Simulation summary

compound	symmetry	system	method	remark	result
BaPd2Sr2	Cmc21, no. 36	-	PET-MAD-S 1.6 (machine-learned potential)	-	formation energy per atom -0.52 eV atom⁻¹
NbRh	P4/mmm	Co substituting for Nb, 1 in 16	DFT (r2SCAN)	doubtful	substitutional energy 0.29 eV
AlRhU	P-62m, no. 189	Ru substitutional on Rh (next to 6 Al and 3 U), 16.7% Ru-doped	DFT (PBEsol)	-	near-Fermi-level density of states (DOS, window half-width ≈ 0.4 eV) 1.728 states/eV per atom; spin polarization near the Fermi level 48.51 %; net spin magnetic moment per cell 10.65 Bohr magnetons; largest on-site spin moment 1.551 Bohr magnetons
Ag2Br4LiRb	I222, no. 23	neutral Br-site vacancy, relative to the pure elements, supercell of 32 atoms	PET-OMat-S+D3(BJ) (machine-learned potential)	-	ΔEf 3.07 eV
Al2Ga3P4Sb(010)	Imm2, no. 44	4.0 Å thin film	hybrid DFT (HSE06)	-	ionization potential (IP) 5.11 eV
KNaPdSe2	Cmc21, no. 36	Ag substitutional on Pd, site fraction 1/6	PET-OMat-S (machine-learned potential)	-	substitutional energy 0.87 eV
2H delafossite cuprous aluminate	-	-	HISS	-	calculated maximum gap around the Fermi energy 4.431 eV; calculated energy separation between the highest filled and lowest empty states 4.431 eV
orthorhombic ZnSiN2	Pna21	Ge substituting for N (site 2 of 2), 1 in 16	hybrid DFT (HSE06)	-	calculated maximum gap around the Fermi energy 1.485 eV; calculated energy separation between the highest filled and lowest empty states 0.999 eV; net spin magnetic moment per cell 1 Bohr magnetons; largest on-site spin moment 0.208 Bohr magnetons
anti-rutile dititanium nitride	-	-	optB88-vdW	-	near-Fermi-level density of states (DOS, window half-width ≈ 0.4 eV) 0.538 states/eV per atom
MgYAu2Zn2	P-3m1	Cd substituting for Zn, 1 in 12	DFT (r2SCAN)	-	substitutional energy 0.38 eV
S2Sb	C2/m, no. 12	Te substitutional on S (site 1 of 4), 6.25% Te-doped	HSE06+D3	doubtful: the cells may differ in a second way, such as a distortion that only some of them made, so their differences needn't come from the stated change	calculated maximum gap around the Fermi energy 1.847 eV; calculated energy separation between the highest filled and lowest empty states 1.847 eV
Hg4SSe3	Pmn21, no. 31	Te substitutional on Se (site 2 of 2), site fraction 1/12	DFT (r2SCAN)	-	cell length a 8.659 angstrom; lattice constant b 7.532 angstrom; unit-cell parameter c 7.115 angstrom; mean distance between the dopant and its 4 nearest neighbours 2.810 angstrom; volumetric strain based on volume per atom 1.149 %
Bi3CuO6(110)	P2/m, no. 10	12.6 Å thin film	HSEsol	-	calculated smallest direct gap 1.431 eV
3R-silver aluminum oxide(10-10)	-	6.7 Å thin film	DFT (LDA)	-	vacuum work function 5.61 eV
pyrite-type iridium dioxide	-	Se substitutional on Ir, site fraction 1/16	DFT (LDA)	-	near-Fermi-level density of states (DOS, window half-width ≈ 0.4 eV) 0.573 states/eV per atom
indium(III) antimonide-IV	Cmcm, no. 63	Se substitutional on In (site 1 of 2), site fraction 1/12	DFT (PBEsol)	-	cell length a 6.027 angstrom; lattice constant b 6.040 angstrom; unit-cell parameter c 18.35 angstrom; mean distance between the dopant and its 8 nearest neighbours 3.313 angstrom; volumetric strain based on volume per atom 2.179 %
CuGeNO(010)	Pmc21, no. 26	20.2 Å thin film	SOGGA	-	CBM depth below vacuum 4.75 eV
Al3InLa4O4	I4mm, no. 107	-	DFT (PBEsol)	-	near-Fermi-level density of states (DOS, window half-width ≈ 0.4 eV) 0.449 states/eV per atom; excess enthalpy over a mechanical mixture of P4/nmm LaInO and P4/nmm LaAlO 1.098 meV atom⁻¹
BaSr3Pt4Te4	C2/m	-	hybrid DFT (HSE06)	-	V/N 27.1 Å³ per atom
Pt8PdCu2	C2/m	(100) surface, 13.4 Å film	hybrid DFT (HSE06)	doubtful: it includes the strain energy of another functional's geometry	surface energy γ 1.93 J m-2
Cu2PdY4Zn(11-20)	R-3m, no. 166	12.2 Å thin film	SOGGA	-	vacuum work function 3.28 eV
CoCr3	-	(001) slab, around 8 Å thick, {110} surface in the parent cubic setting, substitutional Cu on the outermost Co sites	DFT (LDA)	doubtful	near-Fermi-level density of states (DOS, window half-width ≈ 0.2 eV) 1.107 states/eV per atom; spin polarization near the Fermi level 29.23 %; largest on-site spin moment 1.962 Bohr magnetons
RbBiF6	R-3	neutral O interstitial, 24-atom cell	r2SCAN0	-	calculated maximum gap around the Fermi energy 4.985 eV; calculated energy separation between the highest filled and lowest empty states 4.985 eV
Al5Ti	C2/m, no. 12	-	DFT (r2SCAN)	-	formation energy per atom -0.16 eV atom⁻¹